Task: estimate the r²SCAN result for FeRbCs2F6 (1 1 0) (Fm-3m, #225) (9.7 Å thick).
Answer: net moment 0.50 μB/atom

Q: What does r²SCAN give for Ag substituting for V in D022 VAl3 (I4/mmm) (1 in 9)?
A: The density of states within about 0.4 eV of the Fermi level is 0.271 states/eV per atom.

Task: estimate the PBEsol+DMFT result for a neutral tantalum-on-molybdenum antisite in Mo2Ta2C3 (P-1, #2) (calculated in a cell of 28 atoms).
Answer: largest lasting moment of a d shell in the paramagnet 0.088 μB and largest instantaneous moment of a d shell 1.741 μB

Q: What does AM05 give for the (110) surface of ScPd5Zn4 (P4/mmm) (4.5 Å film)?
A: The density of states within about 0.2 eV of the Fermi level is 0.471 states/eV per atom.

Task: estimate the PET-MAD-S 1.6+D3(BJ) (machine-learned potential) result for Se substituting for Sb in Zn2Si2As3Sb (C2) (1 in 4).
Answer: substitution energy -0.50 eV

Q: What does HSE06+D3 give for a 2D slab of AgBSe2 (P-1, #2) (2-layer stack)?
A: The cleavage energy is 0.17 J/m2.

Task: estimate the HSE06 result for BiAlSr2O6 (1 0 0) (I4/m, #87) (8.3 Å thick).
Answer: calculated band gap 1.62 eV

Task: estimate the r2SCAN+D3(BJ) result for a sheet of NbSnS2Se2 (C2/m) (1 layer).
Answer: density of states within about 0.2 eV of the Fermi level 0.425 states/eV per atom

Q: What does r²SCAN give for a neutral titanium vacancy defect (next to 8 Ti) in AuNb2Ti5 (I4/mmm, #139) (calculated in a cell of 32 atoms)?
A: The mean outward shift of the defect site's first shell of neighbours is -0.104 Å and the largest shift of a host atom is 0.148 Å.

Task: estimate the rMS-RPBEl result for SnIn8 (I4/mmm, #139) (remark: doubtful: it includes the strain energy of another functional's geometry).
Answer: energy of formation 0.00 eV/atom

Task: estimate the HISS result for a (100) thin film of ordered In0.25Ga0.75 (thickness ≈ 8 Å, indexed as {110} in the underlying tetragonal cell).
Answer: calculated band gap 0.00 eV

Task: estimate the rev-vdW-DF2 result for SrRh2O6 (P-31m).
Answer: calculated band gap 0.00 eV